Calculated properties

compound  system  theory  shortest bond from adsorbate C to surface Mo [Å]  longest C-C bond length within the adsorbate [Å]
flake-C10 adsorbed on Mo(110)  flake-C10: two fused rings of six bare carbon atoms  rev-vdW-DF2  2.16  1.49